Computed values

[HSE06 on r²SCAN+rVV10 geometries] Pca2_1 ZrO2:(Y,Gd) with 3.12% Y and 3.12% Gd on the cation sublattice and 1.56% charge-compensating V_O on the O sublattice, no applied stress, one SQS realization with cell contents Zr30YGdO63 (remark: not checked against measurements; 4f levels left out): calculated energy band gap (counting any defect levels) = 4.80 eV
[HSE06 on r²SCAN+rVV10 geometries] (Sr, Zr)-codoped w-AlN with Sr on 12.5% and Zr on 12.5% of cation sites, zero external stress, single Al36Sr6Zr6N48 SQS cell, concerted ferroelectric switching via layered hexagonal geometry: calculated energy band gap (at the transition state) = 2.86 eV
[HSE06 on r²SCAN+rVV10 geometries] (Zn, Ge)-codoped w-GaN with Zn on 25% and Ge on 25% of cation sites, cell relaxed to zero stress, single Ga24Zn12Ge12N48 SQS, lowest-energy polarization inversion path found with no imposed uniformity, 48 f.u.: calculated energy band gap (at the transition state) = 1.96 eV
[HSE06 on r²SCAN+rVV10 geometries] zinc-blende phase of Al0.75Sc0.25N in which calcium substitutes for 4.17% of the cations and oxygen for 4.17% of the anions, no applied stress, one SQS realization with cell contents Al34Sc12Ca2N46O2 (remark: this method missed its lab check): calculated energy band gap (counting any defect levels) = 3.68 eV
[HSE06 on r²SCAN+rVV10 geometries] antipolar orthorhombic (Pbca) Hf0.5Zr0.5O2 with uncompensated vacancies on 1.56% of the O sites, clamped to the polar phase's (111) plane at 0% biaxial strain, in its own lowest orientation, one quasi-random Hf16Zr16O63 cell (remark: not checked against measurements): calculated energy band gap (counting any defect levels) = 2.44 eV
[HSE06 on r²SCAN+rVV10 geometries] polar Pca2₁ ZrO2 containing Ba on 6.25% of cation sites together with compensating O-site vacancies on 3.12% of O sites, -2% biaxially strained (111) film, disorder represented by a single Zr30Ba2O62 SQS, concerted polarization flip via Pbcm as the oxygens pass between cations from one side of their plane to the other: calculated energy band gap (at the transition state) = 4.94 eV
[DFT-LDA] HfO2:Sn (Pca2₁, Sn on 6.25% of cation sites), film constrained in plane to the (001) net of the polar phase, biaxially strained by +2%, own lowest-energy orientation, alloy modeled by one Hf30Sn2O64 SQS (remark: not checked against measurements): calculated energy band gap (counting any defect levels) = 3.79 eV
[HSE06 on r²SCAN+rVV10 geometries] bilayer of GaSe-type Ga2SSe (S-Ga-Ga-Se from the bottom) on GaSe in AbbA CbbC stacking, sites labeled bottom to top, uppercase for anions and lowercase for cations, strained to the same lattice parameter (remark: not checked against measurements): calculated energy band gap = 2.46 eV
[HSE06 on r²SCAN+rVV10 geometries] Be-doped rock-salt SrO (1 Be replacing Sr in 16 formula units), R3m, stress-free (remark: not checked against measurements): calculated energy band gap = 4.95 eV
[DD-PBE0 on r²SCAN+rVV10 geometries] perovskite BaTiO3 with 1 Zn for Ti and 2 La for Ba in 8 formula units, lowest arrangement found, stress-free, space group Cm (remark: not checked against measurements): calculated energy band gap = 3.50 eV
[HSE06 on r²SCAN+rVV10 geometries] polar Pca2₁ Hf0.5Zr0.5O2 containing Zn on 3.12% of cation sites together with compensating O-site vacancies on 1.56% of O sites, 0% biaxially strained (111) film, disorder represented by a single Zr16Hf15ZnO63 SQS, concerted polarization flip via Pbcm as the oxygens pass between cations from one side of their plane to the other: calculated energy band gap (at the transition state) = 4.91 eV
[DFT (r2SCAN)] Al/Gd co-doped Hf0.5Zr0.5O2 (3.12/3.12 cat.%, antipolar o-phase, Pbca) with 1.56% of its O sites vacant for charge balance, no applied stress, one SQS realization with cell contents Hf15Zr15AlGdO63 (remark: not checked against measurements; 4f levels left out): calculated energy band gap (counting any defect levels) = 4.36 eV
[HSE06 on r²SCAN+rVV10 geometries] (In, Y)-codoped w-AlN with In on 16.7% and Y on 16.7% of cation sites, zero external stress, single Al32In8Y8N48 SQS cell, concerted ferroelectric switching via layered hexagonal geometry: calculated energy band gap (at the transition state) = 2.77 eV
[HSE06 on r²SCAN+rVV10 geometries] (Zn, Sn)-codoped w-AlN with Zn on 25% and Sn on 25% of cation sites, cell relaxed to zero stress, single Al24Zn12Sn12N48 SQS, lowest-energy polarization inversion path found with no imposed uniformity, 48 f.u.: calculated energy band gap (at the transition state) = 1.49 eV
[HSE06 on r²SCAN+rVV10 geometries] polar orthorhombic (Pca21) HfO2 with Sc on 9.38% of the cation sites and V on 9.38% of the cation sites, fully relaxed, one Hf26Sc3V3O64 SQS, uniform shift-across (SA) switching path through Pbcm, O passing through the cation planes: calculated energy band gap (at the transition state) = 3.14 eV
[r²SCAN+rVV10] 4-layer GaSe with AbbA CaaC AbbA BaaB stacking, stacking order: bottom → top, anions: uppercase (remark: not checked against measurements): calculated energy band gap = 1.72 eV
[HSE06 on r²SCAN+rVV10 geometries] polar Pca2₁ HfO2 containing Y on 12.5% of cation sites together with compensating O-site vacancies on 3.12% of O sites, (111) film, -2% biaxial strain, one Hf28Y4O62 SQS, lowest-barrier unconstrained switching path found, 32 f.u.: calculated energy band gap (at the transition state) = 4.95 eV
[r²SCAN+rVV10] AbbA/CaaC/AccA/CbbC-stacked 4-layer GaS, stacking order: bottom → top, anions: uppercase (remark: not checked against measurements): calculated energy band gap = 2.08 eV
[DFT (PBEsol)] 16-formula-unit anatase TiO2 cell containing 1 Dy_Ti and 1 F_O, lowest in energy of the configurations tested, no applied stress, space group Pm (remark: not checked against measurements; functionals give different space groups; 4f levels left out): calculated energy band gap = 2.16 eV
[HSE06 on r²SCAN+rVV10 geometries] polar Pca2₁ Hf0.5Zr0.5O2 containing Sr on 3.12% of cation sites together with compensating O-site vacancies on 1.56% of O sites, -3% biaxially strained (111) film, disorder represented by a single Zr16Hf15SrO63 SQS, concerted polarization flip via Pbcm as the oxygens pass between cations from one side of their plane to the other: calculated energy band gap (at the transition state) = 5.01 eV
[HSE06 on r²SCAN+rVV10 geometries] polar Pca2₁ ZrO2 containing In on 6.25% of cation sites together with compensating O-site vacancies on 1.56% of O sites, (001) film, 0% biaxial strain, one Zr30In2O63 SQS, lowest-barrier unconstrained switching path found, 32 f.u.: calculated energy band gap (at the transition state) = 5.01 eV
[DFT (r2SCAN)] calcium-doped ZnO, rocksalt phase, doping level 41.7% of cation sites, no applied stress, one SQS realization with cell contents Zn28Ca20O48 (remark: the same calculation in HSE06 missed its lab check): calculated energy band gap (counting any defect levels) = 2.52 eV
[HSE06 on r²SCAN+rVV10 geometries] polar Pca2₁ HfO2 containing Sc on 6.25% of cation sites together with compensating O-site vacancies on 1.56% of O sites, -1% biaxially strained (111) film, disorder represented by a single Hf30Sc2O63 SQS, concerted polarization flip, polar and spacer layers exchanging roles: calculated energy band gap (at the transition state) = 5.63 eV
[r²SCAN+rVV10] AbbA BaaB bilayer of GaSe-type In2SeTe with an Te/Te interface, atomic planes Se-In-In-Te-Te-In-In-Se from the bottom, stacking order: bottom → top, anions: uppercase (remark: not checked against measurements): calculated energy band gap = 1.29 eV